Simulation summary

Compound; Space group; Functional; Result
Nb5RuPt4; #123; r2SCAN; "Nb 4d electron count per atom (filled states) 4.2; normalized first moment of the occupied Nb 4d projected density of states about EF -2.54 eV; Ru 4d electron count per atom (filled states) 7.2; normalized first moment of the occupied Ru 4d projected density of states about EF -2.56 eV; Pt 5d electron count per atom (filled states) 8.8; normalized first moment of the occupied Pt 5d projected density of states about EF -4.15 eV"
CaMn4P2; Cmmm; r2SCAN; "Mn–P nearest-neighbor distance 2.37 Å; Ca–P nearest-neighbor distance 3.12 Å"
HfGaAl; #65; r2SCAN; "wavelength of the dip in R(λ) 670 nm; reflectivity at the bottom of the spectral dip 53 %"
V2CrAl; #123; r2SCAN; bulk modulus K 120 GPa
CsNaCdCl4; #11; r2SCAN; bandgap (r2SCAN, SOC not included) 4.49 eV
V5As; #65; r2SCAN; "lightness in the CIE L*a*b* color space 78; color coordinate a* 1; b* value -1; CIELAB chroma 1"
C9H21ClF3N3Si; #161; r2SCAN+rVV10; bulk modulus K 14 GPa
Sr2ScTaO6; #14; r2SCAN; "K/G 1.81; P-wave velocity VP 6.74 km s⁻¹; S-wave velocity VS 3.80 km s⁻¹; average elastic wave velocity vm 4.23 km s⁻¹; Debye temperature (ΘD) 535 K; amorphous limit of the lattice thermal conductivity 1.4 W/m-K"
La2Ir2Ga3; C2/m; r2SCAN; "reflectance at 450 nm 45 %; reflectance at 550 nm 48 %; reflectance at 633 nm 52 %; reflectance at 650 nm 52 %"
C5H6N4O; #4; r2SCAN+rVV10 shifted to the HSE06 gap; "direct absorption edge (α = 1 μm⁻¹) 3.26 eV; calculated optical absorption onset relative to Eg 0.09 eV; direct absorption edge (α = 10 μm⁻¹) 3.30 eV; 589 nm absorption coefficient due to k-conserving transitions 0.00 per μm; theoretical maximum power conversion efficiency of a 0.5 μm thick solar cell from direct absorption 2.1 %"
Ti3Ir2Sn3; #189; r2SCAN; "shear modulus G 71.1 GPa; E 184 GPa; transverse contraction ratio 0.29; ρ 10.3 g/cm3; bulk modulus B 149 GPa; universal anisotropic index 0.10"
Au4InSi; #2; r2SCAN; electronic DOS at the Fermi energy 0.27 per eV per atom
Hf5MoRu4; #123; r2SCAN; "reflectance at 450 nm 48 %; reflectance at 550 nm 51 %; reflectance at 633 nm 56 %; reflectance at 650 nm 56 %"
NdNiIn; P-62m; r2SCAN; "lightness in the CIE L*a*b* color space 80; color coordinate a* 1; b* value 3; CIELAB chroma 3"
VMnGa2; P4/mmm; r2SCAN; ρ × λ (worst axis) 39.3 ×10⁻¹⁶ Ω m²
Ru2MnSi; #123; r2SCAN; "4d-projected local density of states at the Fermi level per eV per ruthenium atom 0.37; 3d-projected local density of states at the Fermi level per eV per manganese atom 0.31; 3p-projected local density of states at the Fermi level per eV per silicon atom 0.033"
Sr2Ag6Sn; #164; r2SCAN; "reflectance at 450 nm 66 %; reflectance at 550 nm 70 %; reflectance at 633 nm 70 %; reflectance at 650 nm 69 %"
Ni5Cu2Zn; #139; r2SCAN; "plasma frequency 4.78 eV; vF,rms 3.68 ×10⁵ m/s; product of electrical resistivity ρ and carrier mean free path λ 9.76 ×10⁻¹⁶ Ω m²; lowest plasma frequency ωp 4.55 eV; maximum plasma frequency 4.90 eV; ρλ product along the best axis 9.04 ×10⁻¹⁶ Ω m²"
GeSe; #166; r2SCAN+rVV10; "average Bader volume of Ge 17.4 Å3; average Bader volume of Se 30.3 Å3"
delta′-Ti2N; -; r2SCAN; "plasma frequency 3.06 eV; vF,rms 3.29 ×10⁵ m/s; product of electrical resistivity ρ and carrier mean free path λ 17.9 ×10⁻¹⁶ Ω m²; lowest plasma frequency ωp 2.69 eV; maximum plasma frequency 3.23 eV; ρλ product along the best axis 15.8 ×10⁻¹⁶ Ω m²"
GeSF2; #52; r2SCAN+rVV10; "mean atoms-in-molecules (AIM) charge on Ge 2.06 e; mean atoms-in-molecules (AIM) charge on S -0.67 e; mean atoms-in-molecules (AIM) charge on F -0.70 e"
Na3AlV2O8; #164; r2SCAN; "effective mass of holes in the a–b plane 1.9 mₑ; hole effective mass along the c axis 12 mₑ"
YMg6Cu6; Immm; r2SCAN; electronic DOS at the Fermi energy 0.43 per eV per atom
TiTa2Nb; #225; r2SCAN; "lightness in the CIE L*a*b* color space 72; color coordinate a* 5; b* value -3; CIELAB chroma 6"
LiPdPt6; Fm-3m; r2SCAN; "average Bader volume of Li 3.0 Å3; average Bader volume of Pd 13.1 Å3; average Bader volume of Pt 16.9 Å3"
Ca2MnRh2; #71; r2SCAN; ρ × λ (worst axis) 27.7 ×10⁻¹⁶ Ω m²
Mg5Ta3N8; #166; r2SCAN; "elastic constant C11 472 GPa; elastic constant C12 113 GPa; elastic constant C13 80.5 GPa; elastic constant C33 426 GPa; elastic constant C44 129 GPa; elastic constant C14 22.6 GPa"
AgAu2Zn; Imm2; r2SCAN; "average Bader volume of Ag 15.8 Å3; average Bader volume of Au 19.3 Å3; average Bader volume of Zn 12.1 Å3"
Sr2La4Mg2RuO12; I4/mmm; r2SCAN; "Mg–O nearest-neighbor distance 1.94 Å; Ru–O nearest-neighbor distance 1.94 Å; La–O nearest-neighbor distance 2.33 Å; Sr–O nearest-neighbor distance 2.34 Å"
La5Zn4Ge; P4/mmm; r2SCAN; "lightness in the CIE L*a*b* color space 82; color coordinate a* -4; b* value 4; CIELAB chroma 6"
Na5CaBr7; #63; r2SCAN+SOC; "spin splitting of the valence band 0.00 meV; valence-band spin-splitting coefficient α 0.00 eV Å; spin splitting of the conduction band 0.00 meV; spin-splitting parameter α of the conduction band 0.00 eV Å"
Ge3MoF9; #9; r2SCAN+U; "me* at 14° from a 1.1 mₑ; electron effective mass along [010] 2.1 mₑ; electron effective mass at 14° from c* 3.2 mₑ"